Calculated properties

When K2CuCoH6(11-20) surface [P-3m1] (5.6 Å film) is calculated with HSE, the ionization potential (IP) is 3.8 eV.
When neutral Li at an interstitial site (Li_i) in Sr4P2ClBr [P2/m] (32-atom cell) is calculated with LDA (remark: doubtful), the total magnetic moment per cell is 0.000 μB and the maximum spin magnetic moment on a single atom is 0.000 μB.
When CoNi3Cu2(1 1 0) surface [P4mm] (7.0 Å film) is calculated with PET-OMat-S (machine-learned potential), the γ_surf is 2.2 J/m².
When Sc2Pd9Te [P4/mmm] is calculated with r²SCAN, the E_f is -0.7 eV atom⁻¹.
When a Pb dopant on a Ge site (PbGe) (site 3 of 3) in Sr4SiGe3 [Pmm2] (1 in 12) is calculated with r²SCAN, the density of electronic states g(E) within roughly 0.4 eV on either side of the Fermi level is 0.356 states/eV per atom.
When Co2Pt2Cu(0 1 0) surface [Imm2] (3.6 Å film) is calculated with r²SCAN, the average nearest-neighbor distance is 2.426 Å, the distance between the top and bottom atomic planes of the slab is 3.005 Å and the shortest nearest-neighbor distance is 2.393 Å.
When a Mg dopant on a Pd site (MgPd) (site 1 of 2) in TiAl3-type TaPd3 (1 in 27) is calculated with r²SCAN, the substitution energy E_sub is 0.6 eV.
When B2 ThSe(1 1 0) surface (15.3 Å film) is calculated with HSE, the theoretical energy gap is 0.0 eV. Experiment gives bulk ThSe (Fm-3m) a band gap of 0 eV (a metal, no gap).
We ran HSE on ScCuSnS3 [Cmc2_1] and found that its theoretical lowest direct bandgap is 2.194 eV.
We ran r²SCAN on a (101) film of Nb8Ru (about 9 Å thick ({310} on the underlying cubic axes), with Ta for the outermost Nb) and found that its workfunction is 3.8 eV.
We ran r²SCAN on an As dopant on a S site (AsS) (next to 1 Ag, 2 Y and 1 Zr) in YAgZrS4 [Imma] (1 in 16) and found that its cell parameter a is 7.583 Å, its b is 7.917 Å, its lattice parameter c is 11.10 Å, its average bond length at the dopant site (4 nearest neighbors) is 2.710 Å and its ΔV/V (per-atom volumes) is 0.604 %.
We ran HSE on scheelite HfGeO4 and found that its theoretical lowest direct bandgap is 6.389 eV.
When a neutral missing N atom (VN) (next to 5 Ta) in Ta2MoN3 [Pmc2_1] (24-atom cell) is calculated with r²SCAN+SOC, the density of electronic states g(E) within roughly 0.4 eV on either side of the Fermi level is 0.487 states/eV per atom.
We ran r²SCAN on a S dopant on a Sb site (SSb) in GaAl3N2Sb2 [Cmm2] (1 in 8) and found that its density of electronic states g(E) within roughly 0.4 eV on either side of the Fermi level is 0.209 states/eV per atom.
When a neutral Np-on-Al antisite in NpAl2 [Fd-3m] (24-atom cell, Np-rich) is calculated with MACE-MPA-0 (machine-learned potential), the formation enthalpy is 1.4 eV.
When Cs2InCrCl6 [Fm-3m] is calculated with r²SCAN (remark: not the ground state), the mean atomic volume is 30 Å3/atom.
We ran HSE on V2Pd5Au [I4/mmm] (remark: not the ground state) and found that its total magnetic moment per atom is 0.5 μ_B/atom.
We ran optB88-vdW on HgGaTeI [P3m1] and found that its me* is 0.12 m0.
When a two-dimensional structure of NpSeO5 [P2_1/m] (1 layer) is calculated with r²SCAN+D3(BJ), the conduction band minimum below the vacuum level is 5.8 eV.
We ran optPBE-vdW on B1 TaC and found that its density of electronic states g(E) within roughly 0.4 eV on either side of the Fermi level is 0.328 states/eV per atom.
When a neutral missing Fe atom (VFe) in BaFeRhAs2 [I-4m2] (25-atom cell, from the pure elements) is calculated with MACE-MPA-0 (machine-learned potential), the formation enthalpy is 0.5 eV.
We ran r²SCAN on neutral antisite Se on the Te sublattice (SeTe) in Ca2SeTe [P4/mmm] (32-atom cell) and found that its mean outward displacement of first-shell atoms from the defect site is -0.088 Å and its maximum atomic displacement in the host lattice is 0.090 Å.
We ran r²SCAN+rVV10 on O substituting for F (site 3 of 4) in CrF5 [Pbcm] (1 in 20) and found that its total magnetic moment per cell is 3 μB and its maximum spin magnetic moment on a single atom is 0.879 μB.
We ran vdW-DF-cx on neutral antisite Au on the La sublattice (AuLa) (14-fold site) in La5Pd2Au [I4/mcm] (32-atom cell, from the pure elements) (remark: doubtful: it includes the strain energy of another functional's geometry) and found that its formation enthalpy is -0.6 eV.